DFT results

compound & symmetry & method & volume per atom [Å³ per atom] \\
\hline
Co$_{3}$Ge$_{2}$Sn & P6/mmm & r2SCAN+rVV10 & 14 \\